r2SCAN molecular dynamics run on chlorinated monoclinic HfO2(-111) bearing 2.3 terminal Cl/nm² and 6.9 μ-Cl/nm², recoil ejection of O from the surface, oxygen at a depth of 3.14 Å from the slab's highest atom, attached through 4 O–Hf bonds, recoiling perpendicularly outward, 0 K, 1.31 nm² cell (remark: not checked against measurements; it probably has to squeeze past another atom; from the kinematics of one elastic head-on hit from behind, so not a sputtering threshold) finished: minimum He ion energy to give the threshold recoil = 21.0 eV, minimum Ne ion energy to give the threshold recoil = 13.6 eV, minimum Ar ion energy to give the threshold recoil = 16.4 eV, minimum Kr ion energy to give the threshold recoil = 25.0 eV, minimum Xe ion energy to give the threshold recoil = 34.7 eV, minimum electron energy to give the threshold recoil = 90.0 keV
r2SCAN molecular dynamics run on Si0.5Ge0.5(100)-(2×1), with one H on each dimer atom, then modified (added O: 6.5 per nm²), recoil ejection of O from the surface, kick along the outward normal to the O atom, which has 2 O-Si bonds to the surface and lies 1.21 Å below the highest atom, 1.22 nm² cell at 0 K (remark: not checked against measurements; from the kinematics of one elastic head-on hit from behind, so not a sputtering threshold) finished: minimum He ion energy to give the threshold recoil = 18.3 eV, minimum Ne ion energy to give the threshold recoil = 11.9 eV, minimum Ar ion energy to give the threshold recoil = 14.3 eV, minimum Kr ion energy to give the threshold recoil = 21.7 eV, minimum Xe ion energy to give the threshold recoil = 30.2 eV, minimum electron energy to give the threshold recoil = 79.2 keV
r2SCAN molecular dynamics run on clean Cu(111) surface after addition of 6.1 N/nm², recoil ejection of N from the surface, nitrogen at a depth of 0.16 Å from the slab's highest atom, attached through 4 N–Cu bonds, recoiling perpendicularly outward, 0 K, 0.66 nm² cell (remark: this method missed its lab check on differences between elements' cohesive energies; from the kinematics of one elastic head-on hit from behind, so not a sputtering threshold) finished: minimum He ion energy to give the threshold recoil = 8.71 eV, minimum Ne ion energy to give the threshold recoil = 6.22 eV, minimum Ar ion energy to give the threshold recoil = 7.83 eV, minimum Kr ion energy to give the threshold recoil = 12.3 eV, minimum Xe ion energy to give the threshold recoil = 17.3 eV, minimum electron energy to give the threshold recoil = 37.1 keV
r2SCAN molecular dynamics run on bare MgO(100), recoil ejection of Mg from the surface, kick 25° from the outward normal at a random open azimuth to the Mg atom, which has 5 Mg-O bonds to the surface and lies 0.04 Å below the highest atom, 1.41 nm² cell at 0 K (remark: not checked against measurements; from the kinematics of one elastic head-on hit from behind, so not a sputtering threshold) finished: minimum He ion energy to give the threshold recoil = 32.5 eV, minimum Ne ion energy to give the threshold recoil = 15.9 eV, minimum Ar ion energy to give the threshold recoil = 16.8 eV, minimum Kr ion energy to give the threshold recoil = 22.6 eV, minimum Xe ion energy to give the threshold recoil = 29.9 eV, minimum electron energy to give the threshold recoil = 152 keV
r2SCAN molecular dynamics run on HCl-treated Si(111) (starting termination of one H per top Si, uptake of 1.7 HCl per nm²), recoil ejection of H from the surface, outermost H atom with 1 H-Si bond to the surface, recoil along the outward surface normal, 1.15 nm² cell, 0 K (remark: this method missed its lab check on differences between elements' cohesive energies; from the kinematics of one elastic head-on hit from behind, so not a sputtering threshold) finished: minimum He ion energy to give the threshold recoil = 6.26 eV, minimum Ne ion energy to give the threshold recoil = 22.2 eV, minimum Ar ion energy to give the threshold recoil = 41.9 eV, minimum Kr ion energy to give the threshold recoil = 85.6 eV, minimum Xe ion energy to give the threshold recoil = 133 eV, minimum electron energy to give the threshold recoil = 1.85 keV